First-principles data

1. GeSi3 (space group P3m1), neutral Ge vacancy (site 3 of 4), 48-atom cell: r2SCAN+rVV10 (remark: doubtful: the moment doesn't fit the electron count, so bands are partly filled on this k-mesh) total spin magnetic moment of the cell 0.500 μ_B, maximum spin magnetic moment on a single atom 0.059 μ_B
2. Li16 N8 Nb2 O1 (space group R-3), F_i^0, calculated in a cell of 27 atoms: DFT-PBE total spin magnetic moment of the cell 1 μ_B, maximum spin magnetic moment on a single atom 0.104 μ_B
3. Mg4 O8 Si1 Sn1 (space group F-43m), P_O (next to 1 Si), 12.5% P doping: DFT-PBE total spin magnetic moment of the cell 0.976 μ_B, maximum spin magnetic moment on a single atom 0.341 μ_B
4. TiSi2C3 (space group I-4m2), neutral Ti vacancy, 54-atom cell: DFT-PBE (remark: doubtful: the moment doesn't fit the electron count, so bands are partly filled on this k-mesh) total spin magnetic moment of the cell 0.960 μ_B, maximum spin magnetic moment on a single atom 0.099 μ_B
5. Cd1 Cl6 Cs2 Pb1 (space group P4/mmm), Se_Cl (next to 1 Cd and 1 Pb), 1/24 substitution: HSE06@PBE total spin magnetic moment of the cell 1 μ_B, maximum spin magnetic moment on a single atom 0.359 μ_B
6. ordered CoGe0.25Si0.75 (space group R3), V_Ge^0, calculated in a cell of 32 atoms: DFT-PBEsol (remark: doubtful: the moment doesn't fit the electron count, so bands are partly filled on this k-mesh) total spin magnetic moment of the cell 2.665 μ_B, maximum spin magnetic moment on a single atom 0.261 μ_B
7. pre-perovskite PbTiO3 (space group I4/m), In substituting for Pb, 1 in 8: DFT-PBE total spin magnetic moment of the cell 1 μ_B
8. Al2 Ga1 In1 N4 (space group Cm), V_Al^0 (site 4 of 4), calculated in a cell of 32 atoms: DFT (r2SCAN) (remark: doubtful) total spin magnetic moment of the cell 2.982 μ_B
9. Li1 Na1 Nb1 O6 Ta1 (space group R3), V_Nb^0, calculated in a cell of 40 atoms: r2SCAN+rVV10 total spin magnetic moment of the cell 5 μ_B, maximum spin magnetic moment on a single atom 0.639 μ_B
10. Br2 Cs1 Ge1 I1 (space group Pm), V_I^0, calculated in a cell of 30 atoms: DFT-PBEsol (remark: doubtful: the moment doesn't fit the electron count, so bands are partly filled on this k-mesh) total spin magnetic moment of the cell 0.556 μ_B, maximum spin magnetic moment on a single atom 0.106 μ_B
11. luzonite-type In0.25Ga0.75As, V_Ga^0, calculated in a cell of 32 atoms: DFT-PBE (remark: doubtful: the moment doesn't fit the electron count, so bands are partly filled on this k-mesh) total spin magnetic moment of the cell 1.528 μ_B, maximum spin magnetic moment on a single atom 0.083 μ_B
12. C, F substituting for C in a sheet, 1 in 32: DFT-PBE total spin magnetic moment of the cell 1 μ_B, maximum spin magnetic moment on a single atom 0.127 μ_B
13. Ge1 O6 Pb2 Zr1 (space group I4mm), N_O (site 3 of 3), 8.33% N doping: DFT (LDA) total spin magnetic moment of the cell 0.905 μ_B, maximum spin magnetic moment on a single atom 0.465 μ_B
14. matlockite-type SrFCl (space group P4/nmm), Se substituting for Cl, 1 in 8: DFT (r2SCAN) total spin magnetic moment of the cell 0.998 μ_B, maximum spin magnetic moment on a single atom 0.505 μ_B
15. alpha-PbF2 (space group Pnma), In substituting for Pb, 1 in 8: DFT-PBEsol total spin magnetic moment of the cell 0.999 μ_B, maximum spin magnetic moment on a single atom 0.441 μ_B
16. F4 Mn1 Ni1 (space group Cmmm), Mn_Ni^0, calculated in a cell of 24 atoms: revPBE total spin magnetic moment of the cell 9 μ_B, maximum spin magnetic moment on a single atom 4.562 μ_B